First-principles data

rVV10 predicts that H8N2ClF in F-43m (remark: doubtful: the cell and its end members may not have kept one structure) has a mixing enthalpy with respect to P-43m H4NF and P-43m H4NCl of 42.57 meV atom⁻¹.